Calculated properties

Calculations on the reaction O-[C2H6ClSi]* + HfCl4 → O-HfCl3* + [C2H6ClSi]Cl at a full inhibitor layer of dichlorodimethylsilane (bound by SiMe2Cl2 + H* → SiC2H6Cl* + HCl; 3.3 per nm²) on amorphous HfO2 with 6.7×10¹⁴ OH/cm² (supercell area of 1.19 nm²) with r2SCAN+rVV10 (remark: not checked against measurements; one patch of a glass that a learned potential made) yield a reaction energy with the products still adsorbed, referenced to the separated reactants of -0.04 eV and a reaction energy from the separated reactants to the separated products of 0.51 eV.